At the r²SCAN+rVV10 level, C$_{4}$H$_{3}$NO$_{4}$S$_{4}$ [P2$_{1}$/c, #14] shows a distance to the next valence band of 0.00 eV.
At the r²SCAN+rVV10 level, C$_{16}$H$_{14}$Br$_{2}$S$_{2}$ [P1, #1] shows a distance to the next valence band of 0.05 eV.